Formula	Symmetry	Functional	Remark	K_0 [GPa]
ErIr4Sr	No. 216	DFT-r2SCAN	-	188
barium triselenide (BaSe3)	No. 63	DFT-PBEsol	-	21
HfIrMgRh	No. 216	SevenNet-l3i5 (machine-learned potential)	-	172
Hf2O2PbS4Sr	No. 44	DFT-PBEsol	-	79
Cs4Li4Te3S	I4mm	PET-MAD-S 1.6 (machine-learned potential)	-	16
BiClZn	No. 63	HSE06+D3(BJ)	-	33
CaHfN2	R-3m	PET-OMAD-S (machine-learned potential)	-	169
Al3As8GaIn4	No. 119	DFT-PBEsol	-	63
HfPtCuIn	F-43m	DFT-PBEsol	-	167
AsB2Sb	No. 160	DFT-PBEsol	-	119
Hg2Mn5S6Se	No. 44	PET-OMat-S (machine-learned potential)	not the ground state	54
C2CaRu2	No. 70	DFT-PBEsol	-	208